{"compound": "trigonal SnSTe", "space_group": "P3m1, trigonal", "system": "Sb atom occupying a Te lattice site (SbTe) (site 2 of 2), site fraction 1/8", "method": "rev-vdW-DF2", "density of states N(E) averaged over approximately EF ± 0.4 eV [states/eV per atom]": 0.513}
{"compound": "TaTiO4", "space_group": "Cmmm", "system": "(010) surface, 3.4 Å film", "method": "PBE", "electron affinity (EA) [eV]": 5.26}
{"compound": "orthorhombic In₂BAs₃", "space_group": "Imm2, orthorhombic", "system": "(100) surface plane, film 7.8 angstroms in thickness", "method": "r²SCAN", "electron affinity (EA) [eV]": 4.21}
{"compound": "monoclinic CdHg₂ZnS₄", "space_group": "Cm, monoclinic", "method": "PBE", "unit-cell parameter a [Å]": 13.72, "lattice parameter b [Å]": 4.116, "unit cell dimension c [Å]": 7.161, "mass per unit volume [g cm⁻³]": 5.894, "⟨dNN⟩ [Å]": 2.470, "cell angle beta (conventional cell) [deg]": 99.72}